Simulation summary

Task: estimate the LDA result for trigonal Mo2 S2 Se1 Te1 [#156].
Answer: volume 19 Å³ per atom

Task: estimate the rVV10 result for Sn2PtS4Se2 [P3m1].
Answer: volume 23 Å³ per atom

Q: What does HSE06 give for Hg2Zn3SSe4 [R3m] (+2.4% biaxial strain in the (11-20) plane)?
A: The volume is 26 Å³ per atom.

Task: estimate the Stillinger-Weber (force field) result for trigonal Hg1 S2 Te4 Zn5 [#156].
Answer: volume 26 Å³ per atom

Task: estimate the LDA result for tetragonal Si3 Sn1 [#115] (+3% uniaxial strain parallel to [100]).
Answer: volume 23 Å³ per atom

Task: estimate the revTPSS result for tetragonal B2 La1 N2 Pt2 Y1 [#99].
Answer: volume 14 Å³ per atom

Q: What does r²SCAN+rVV10 give for monoclinic Li2 Na1 O6 V3 [#8]?
A: The volume is 9 Å³ per atom.

Task: estimate the r2SCAN result for monoclinic Ag2 Au1 Rb1 S2 [#12] (biaxially strained by -1.6% in the (010) plane).
Answer: volume 28 Å³ per atom

Q: What does rVV10 give for trigonal S7 Se1 Sn3 Zr1 [#156]?
A: The volume is 24 Å³ per atom.

Task: estimate the PBEsol result for trigonal Al1 As1 Ga3 Sb3 [#156].
Answer: volume 27 Å³ per atom

Task: estimate the AM05 result for hexagonal Mg5 Si1 [#189].
Answer: volume 21 Å³ per atom

Q: What does PBEsol give for trigonal Ir2 Ni1 Si6 [#164]?
A: The volume is 15 Å³ per atom.